Computed values

* WAl12 (Im-3), Sb_W defect, site fraction 1/4: r2SCAN+SOC (remark: doubtful: it includes the strain energy of another functional's geometry) substitution energy 3.58 eV
* IrN2 (P21/c), Ru substituting for Ir, 1 in 12: PBEsol (remark: doubtful: the cell isn't fully relaxed) substitution energy 0.06 eV
* BaTaRuAs2 (I-4m2), Ga substituting for As, 1 in 10: MS0 (remark: doubtful: it includes the strain energy of another functional's geometry) substitution energy 1.25 eV
* TlSbP2S6 (P2_1), Br_S defect (site 4 of 6), site fraction 1/24: PBEsol substitution energy 0.78 eV
* Mg3Y3Ir2Al (P31m), Ag_Ir defect, site fraction 1/6: r2SCAN+rVV10 (remark: doubtful: it includes the strain energy of another functional's geometry) substitution energy 0.84 eV
* InNiSn (F-43m), Co_Ni defect, site fraction 1/8: r2SCAN+rVV10 substitution energy 0.76 eV
* HfTiN (P3m1), C substituting for N, 1 in 9: HSE06 substitution energy 1.75 eV
* M'-type YTaO4, Sb_Ta defect, site fraction 1/4: PBEsol substitution energy 5.36 eV
* ordered Mg0.625Zn0.375O (P2/m), Ca_Mg defect (site 2 of 3), site fraction 1/10: HSE06 (remark: doubtful: it includes the strain energy of another functional's geometry) substitution energy 0.45 eV
* SnGe3Si10 (R3m), C substituting for Si (site 7 of 10), 1 in 30: HSE06 substitution energy 1.88 eV
* Zr5Ge3 (P6_3/mcm), Sr_Zr defect (8-fold site), site fraction 1/20: HSE06 substitution energy 3.24 eV
* Sb4Te3 (R-3m), vanadium on the Sb site (6-fold site), site fraction 1/16: PBEsol substitution energy -0.03 eV
* L10 VIr (P4/mmm), Al_V defect, site fraction 1/16: PET-OMAD-S (machine-learned potential) substitution energy -0.58 eV
* HfVS4 (P-3m1), Lu_Hf defect, site fraction 1/6: PET-OMat-S (machine-learned potential) (remark: doubtful: it includes the strain energy of another functional's geometry) substitution energy 0.75 eV
* Ga2AlSb3 (P31m), Sn_Al defect, site fraction 1/6: r2SCAN+rVV10 (remark: doubtful) substitution energy 1.11 eV
* Pd3In (Pm-3m), Be_Pd defect, site fraction 1/24: r2SCAN+SOC substitution energy -0.19 eV
* BaYCuNiO5 (P4mm), Fe_Cu defect, site fraction 1/4: PBEsol (remark: doubtful) substitution energy -2.00 eV
* Pd3Ni (C2/m), Fe_Pd defect (site 1 of 3), site fraction 1/24: MACE-MPA-0 (machine-learned potential) substitution energy -0.47 eV
* Ba2BiTaO6 (R-3), Ni_Ta defect, site fraction 1/4: HSE06 (remark: doubtful: it includes the strain energy of another functional's geometry) substitution energy 9.59 eV
* Zn2SnSe4 (I-42m), In_Sn defect, site fraction 1/5: r2SCAN+D3(BJ)-ATM (remark: doubtful: it includes the strain energy of another functional's geometry) substitution energy 0.33 eV
* In5GaSe4S2 (P3m1), Cl substituting for S (site 2 of 2), 1 in 6: r2SCAN+D4 substitution energy 0.92 eV
* A15 V3Sb (Pm-3n), Ge substituting for Sb, 1 in 8: HSE06 substitution energy -0.38 eV
* chalcopyrite ZnSiAs2, Ru_Si defect, site fraction 1/8: PET-OMat-S (machine-learned potential) substitution energy 1.70 eV
* Sr2Pt3Al4Ge (P-4m2), Zn_Ge defect, site fraction 1/4: MACE-MPA-0 (machine-learned potential) substitution energy 0.19 eV
* Cu2ZnSnS4 (I-4), Te substituting for Zn, 1 in 4: PBEsol substitution energy 3.28 eV
* YAuO (P4/nmm), Ta substituting for Y, 1 in 8: HSE06 substitution energy 3.36 eV
* Al6C3N2 (R-3m), Se_C defect (6-fold site), site fraction 1/12: PBEsol substitution energy 2.13 eV
* β′-MoO3 (P2_1/c), Lu_Mo defect (site 1 of 2), site fraction 1/8: r2SCAN+rVV10 substitution energy 2.55 eV
* Zr3NbC2N2 (P-6m2), W substituting for Nb, 1 in 4: MS0 (remark: doubtful: it includes the strain energy of another functional's geometry) substitution energy 1.24 eV
* stannite-type Cu2ZnSnSe4, Mn_Cu defect, site fraction 1/8: MACE-MPA-0+D3(BJ) (machine-learned potential) substitution energy -0.30 eV
* Ca2Mg3Ir (P6_3/mmc), Zr_Ca defect, site fraction 1/12: vdW-DF (remark: doubtful: it includes the strain energy of another functional's geometry) substitution energy 0.43 eV
* ordered Ir3In0.5Al0.5 (P4/mmm), Co_Ir defect (next to 4 In and 8 Ir), site fraction 1/24: r2SCAN+rVV10 (remark: doubtful: it includes the strain energy of another functional's geometry) substitution energy 0.27 eV